Compound; Space group; System; Theory; Remark; Energy difference ΔE with respect to the I41md ordered configuration [meV/atom]
VGeO₄; Pmmn, no. 59; -; HSEsol; doubtful: it includes the strain energy of another functional's geometry; 1.624
WSiO₄; Pmmm, no. 47; Pmm2 order with 50% unlike pairs; LAK; doubtful: it includes the strain energy of another functional's geometry; -1.323